Simulation summary

According to r²SCAN with HSE06 band edges, a Ta vacancy in Ta<sub>3</sub>LaO<sub>9</sub> (space group Pnma) (site 4a at 0 0 0) has a (3+/2+) triple donor level above the valence band of 0.56 eV, a (3+/2+) triple donor level below the conduction band of 3.74 eV, a (0/-) acceptor level above the valence band of 1.52 eV, a (0/-) acceptor level below the conduction band of 2.78 eV, a (-/5-) transition level above the valence band of 1.82 eV and a (-/5-) transition level below the conduction band of 2.48 eV.
According to DD-RSH-CAM, interstitial Na in NaPrTe2 (space group Fd-3m) (remark: 4f levels left out) has a (+/0) donor level above the valence band of 1.84 eV and a (+/0) donor level below the conduction band of 0.02 eV.
According to HSE06, Zn on Ti's site in Zn2Ti3O8 (space group P4332) (remark: further charges may be stable) has a (0/-) acceptor level above the valence band of 0.71 eV, a (0/-) acceptor level below the conduction band of 3.71 eV, a (-/2-) double acceptor level above the valence band of 1.18 eV and a (-/2-) double acceptor level below the conduction band of 3.23 eV.
According to HSE06, Te vacancy in SrCa3Te4 (space group Cmmm) (site 4i at 0 0.25 0) (remark: further charges may be stable) has a (2+/+) double donor level above the valence band of 1.19 eV, a (2+/+) double donor level below the conduction band of 1.12 eV, a (+/0) donor level above the valence band of 1.96 eV and a (+/0) donor level below the conduction band of 0.35 eV.
At the DD-RSH-CAM level, a H interstitial defect in BiCoZr (space group F-43m) shows a (+/0) donor level above the valence band of 0.94 eV and a (+/0) donor level below the conduction band of 0.03 eV.
According to r²SCAN+rVV10 with HSE06 band edges, Cd vacancy in MgCd2Te3 (space group Cc) (site 4a at 0.0 0.25 0.5) (remark: further charges may be stable) has a (2+/0) transition level above the valence band of 0.27 eV, a (2+/0) transition level below the conduction band of 1.88 eV, a (-/2-) double acceptor level above the valence band of 1.00 eV and a (-/2-) double acceptor level below the conduction band of 1.15 eV.
At the DD-RSH-CAM level, the O self-interstitial in corundum (alumina) shows a (+/0) donor level above the valence band of 2.44 eV, a (+/0) donor level below the conduction band of 7.62 eV, a (0/2-) transition level above the valence band of 5.68 eV and a (0/2-) transition level below the conduction band of 4.37 eV.
At the r²SCAN with HSE06 band edges level, N incorporated on the O sublattice in strontium peroxide (space group C2/c) shows a (+/0) donor level above the valence band of 1.40 eV, a (+/0) donor level below the conduction band of 3.78 eV, a (0/-) acceptor level above the valence band of 3.11 eV and a (0/-) acceptor level below the conduction band of 2.07 eV.
At the r²SCAN+rVV10 with HSE06 band edges level, Li on Mg's site in Mg2HgCdSe4 (space group I-42m) shows a (0/-) acceptor level above the valence band of 0.38 eV and a (0/-) acceptor level below the conduction band of 1.60 eV.
According to r²SCAN with HSE06 band edges, S incorporated on the F sublattice in yttrium fluoride (space group P6<sub>3</sub>/m) (remark: further charges may be stable) has a (3+/2+) triple donor level above the valence band of 2.66 eV, a (3+/2+) triple donor level below the conduction band of 7.77 eV, a (2+/+) double donor level above the valence band of 3.23 eV, a (2+/+) double donor level below the conduction band of 7.20 eV, a (+/0) donor level above the valence band of 4.10 eV and a (+/0) donor level below the conduction band of 6.33 eV.
At the HSE06 level, N incorporated on the Se sublattice next to a W vacancy in 2H-tungsten diselenide shows a (-/2-) double acceptor level above the valence band of 0.83 eV, a (-/2-) double acceptor level below the conduction band of 0.61 eV, a (2-/3-) triple acceptor level above the valence band of 1.24 eV and a (2-/3-) triple acceptor level below the conduction band of 0.21 eV.
According to HSE06, Ca on Al's site next to S on N's site in wurtzite AlN (space group P63mc) (remark: at or just beyond a band edge in HSE06) has a (0/-) acceptor level above the valence band of 5.62 eV and a (0/-) acceptor level below the conduction band of -0.02 eV.
According to r²SCAN+rVV10 with HSE06 band edges, a Bi-on-S antisite defect in ScBiS<sub>3</sub> (space group P2<sub>1</sub>/m) (site 2e at 0.73 0.25 0.97) (remark: further charges may be stable) has a (3+/0) transition level above the valence band of 0.79 eV, a (3+/0) transition level below the conduction band of 1.02 eV, a (0/-) acceptor level above the valence band of 0.84 eV and a (0/-) acceptor level below the conduction band of 0.97 eV.
At the r²SCAN with HSE06 band edges level, a Be-on-Ge antisite defect in BeGeN<sub>2</sub> (space group Pna2<sub>1</sub>) (remark: further charges may be stable) shows a (-/2-) double acceptor level above the valence band of 1.57 eV and a (-/2-) double acceptor level below the conduction band of 3.46 eV.
At the HSE06 level, B incorporated on the Si sublattice in pyrophyllite dehydroxylate (Al<sub>2</sub>Si<sub>4</sub>O<sub>11</sub>) (site 2i at 0.23 0.51 0.7) (remark: further charges may be stable) shows a (0/-) acceptor level above the valence band of 0.93 eV and a (0/-) acceptor level below the conduction band of 5.18 eV.
According to r²SCAN with HSE06 band edges, a Zn vacancy in ordered Cd<sub>0.75</sub>Zn<sub>0.25</sub>O (space group Pmn2<sub>1</sub>) (remark: further charges may be stable) has a (2+/0) transition level above the valence band of 0.62 eV, a (2+/0) transition level below the conduction band of 0.68 eV, a (0/-) acceptor level above the valence band of 1.03 eV, a (0/-) acceptor level below the conduction band of 0.28 eV, a (-/2-) double acceptor level above the valence band of 1.15 eV and a (-/2-) double acceptor level below the conduction band of 0.16 eV.